{"compound": "K1 Nb1 O6 Pb1 Tc1", "space_group": "F-43m, cubic", "method": "hybrid DFT (HSE06)", "average volume per atom [Å³/atom]": 12.6}